Calculated properties

At the RPBE + defect scattering theory level, an Al monovacancy in hexagonal Al$_{3}$Ir (P6$_{3}$/mmc, No. 194) (Al(4f) site) (remark: not checked against measurements; the lattice has imaginary phonons in one or more functionals; may not be converged with the cell's size; a host atom left its site as it relaxed) shows an isotropic average of the dilute-limit defect resistivity per at.% of 43.4 μΩ cm per at.%.
According to HSE06 on r2SCAN geometries, an In atom (neighbours O at 2.09, 2.17, 2.19, 2.20, 2.33 and 2.60 Å; nearest metal Ga at 3.13 Å; 4.62 Å from the defect) at an O vacancy (charge +1; the missing O was bonded to 1 In, 1 Ga and 2 Zn; nearest metals Ga at 1.8 Å, Zn at 2.1 Å, Zn at 2.1 Å, In at 2.7 Å and In at 3.2 Å) in non-crystalline InGaZnO$_{4}$ (remark: a learned potential made the glass; this form is never the stable one in HSE06) has a s-projected atomic spin population (PAW sphere) of 0.001 electrons, a p-electron spin moment of the atom within its PAW sphere of 0.001 electrons and a spin-up minus spin-down d occupation in the atom's PAW sphere of 0.000 electrons.
According to DFT-PBEsol, tetragonal BaPd$_{2}$Sb$_{2}$ (I4/mmm, No. 139) (structure optimized with r2SCAN) (remark: without dispersion, so weakly bound layers or chains may lie too far apart) has a G/A (ballistic) across (001) of 0.524 ×10¹⁵ S/m², a G/A (ballistic) across (100) of 0.431 ×10¹⁵ S/m², a G/A (ballistic) across (110) of 0.422 ×10¹⁵ S/m², a G/A (ballistic) across (101) of 0.450 ×10¹⁵ S/m² and a G/A (ballistic) across (111) of 0.438 ×10¹⁵ S/m².
At the r2SCAN+rVV10 level, one NH3 molecule in amorphous SiO2 of low density (at one cell's lowest site, centred 2.45 Å from the nearest atom of the undisturbed glass, closest contact N to Si 2.00 Å, at rest) (remark: the glass is a bond-switching model) shows a 7th highest harmonic vibrational wavenumber of the guest in the rigid glass of 770 cm-1, a 8th highest harmonic vibrational wavenumber of the guest in the rigid glass of 750 cm-1, a 9th highest harmonic vibrational wavenumber of the guest in the rigid glass of 380 cm-1, a 10th highest harmonic vibrational wavenumber of the guest in the rigid glass of 220 cm-1, a 11th highest harmonic vibrational wavenumber of the guest in the rigid glass of 200 cm-1 and a 12th highest harmonic vibrational wavenumber of the guest in the rigid glass of 170 cm-1.
According to r2SCAN+rVV10, the reaction Ta-O + HF → Ta-F + H-O of one molecule with one Ta-O bond in amorphous Ta2O5 (at one 2.06 Å bond picked for a low transition state, with the attacked Ta bonded to 5 O, and the leaving O to 2 Ta at an angle of 139° to the bond) (remark: a learned potential made the glass; other bonds change too; the attacked bond doesn't fully break) has a zero-point vibrational energy correction to the reaction energy (isolated molecule and bare glass as reactants) of 0.10 eV.
At the r2SCAN+rVV10 level, the etch step *RuO3 + *Cl → RuO3Cl(g) (the Ru is an adatom, and takes Cl from the terrace) on Ru(0001) + 1.0 Cl nm⁻² (terrace) (surface area of 1.01 nm² per cell) (remark: a structure isn't fully relaxed) shows a zero-point energy correction to the barrier height of -0.05 eV.
According to ωB97M-V/C-PCM//B3LYP-D4, the splitting of Ge(OH)$_{3}$-OSiH$_{3}$ (model cluster for the oxide of SiGe) at its Ge–O bond with OH⁻ as the etchant in aqueous medium (3 added explicit waters, c(etchant) = 1 mol/L, along the associative path) (remark: this method missed its lab check) has a Δ‡G at 25 °C (greatest increase from the reactants or any preceding local minimum) of 31.8 kJ mol⁻¹ and a lg(k/s⁻¹) per bond from Eyring theory at 25 °C and c(etchant) = 1 mol/L of 7.2.
According to r2SCAN+rVV10, single Bi atom on freestanding pristine monolayer 1T-TiS$_{2}$ (transition state for permeation through the layer) (remark: the spin state depends on the k-mesh) has a Bi magnetic moment (Hirshfeld) of 0.00 μB and a M$_{tot}$ of 0 μB.
At the r2SCAN+rVV10//rev-vdW-DF2 level, cyclo[CH(SiH$_{2}$)CHCHCHCH](ads) → cyclo[CH(SiH)CHCHCHCH](ads) + H(ads) over Si-terminated TaSi$_{2}$ (10-12) (remark: not checked against measurements) shows a reaction energy with each species adsorbed separately of 0.10 eV.
At the DFT-r2SCAN level, an H atom (of a hydroxyl; nearest O at 0.973 and 2.15 Å; its O has In at 2.23 Å (which has 6 O), In at 2.26 Å (6 O), In at 2.29 Å (6 O)) at interstitial H (charge -1; as a hydroxyl; nearest metals In at 2.7 Å, In at 2.9 Å, In at 2.9 Å, In at 3.0 Å and In at 3.2 Å) in non-crystalline In$_{2}$O$_{3}$ (remark: such values missed their lab check, which had only other elements; a learned potential made the glass; the structure isn't a minimum in HSE06; it may ionize in a larger cell; metals trap two of the electrons, and in HSE06 such forms are almost never as stable as charge +1; includes a lasting rearrangement of the glass) shows a ²H quadrupole coupling constant C_Q of 0.277 MHz and a quadrupole asymmetry parameter η of 0.03.
At the r2SCAN+rVV10//rev-vdW-DF2 level, the reaction MoH2Cp2* → MoH2(cyclo[CCHCHCHCH])(Cp)* + H* on Si-terminated Mo5Si3(110) (remark: this method puts whole depositions too far uphill) shows a reaction energy with each species adsorbed separately of -0.90 eV.
At the r2SCAN-D4//ωB97X-D3(BJ) level, the gas-phase dissociative electron attachment e⁻ + SnMe2F2 → SnMeF2 + CH3⁻ (remark: not checked against measurements) shows a 0 K thermochemical threshold energy of 2.77 eV.